Calculated properties

With DFT-PBEsol, we obtain for Cu3Ag2Co [P3m1] a magnetic moment of 0.27 μB/atom.
With DFT-r2SCAN, we obtain for Al2OsB2 [P4/mbm] a formation energy of -0.27 eV/atom.
Calculations on Hf6P3Se4S2 [C2/m] with r²SCAN+D3(BJ) yield a lattice constant a of 6.351 Å, a lattice constant b of 11.00 Å, a lattice constant c of 9.359 Å, a density of 8.037 g/cm³, a mean distance to the nearest neighbour of 2.576 Å and a β of the conventional cell of 102.7 °.
Calculations on InNi3Sn3 [Cm] with DFT-HSE06 yield a computed band gap of 0.00 eV.